[LAK on r2SCAN geometries] InGaZnO4 (amorphous, low density, 5.24 g/cm³), O atom (bonded to 2 In and 1 Zn; 2.34 Å from the defect) at an O vacancy holding one H (charge -1; as H on metal; the missing O was bonded to 2 In and 1 Zn; nearest metals In at 1.6 Å, In at 1.8 Å, Zn at 2.2 Å, Zn at 2.6 Å and In at 3.4 Å) (remark: such values missed their lab check; a learned potential made the glass; metals trap two of the electrons, and in HSE06 such forms are almost never as stable as charge +1): NQCC C_Q for ¹⁷O = 5.62 MHz